DFT results

Crystal, Method, Remark, Valence offset (film less substrate) [eV], Conduction offset (film less substrate) [eV]
P-3m1 Nd2O3(0001) on Pn-3m Ag2O(100), r2SCAN+rVV10 with HSE06 band edges, 4f levels left out, -0.231, 4.01
cubic NaCl(100)/hexagonal Al5C3N(0001) heterojunction, r2SCAN+rVV10 with HSE06 band edges, -, -3.10, 1.28
trigonal ZrSe2(0001)/anosovite-type Ta3N5(001) heterojunction, r2SCAN+rVV10 with HSE06 band edges, -, -0.465, -1.85
orthorhombic BaCu2S2(001)/tetragonal CaHCl(001) heterojunction, r2SCAN+rVV10 with HSE06 band edges, -, 3.62, 0.730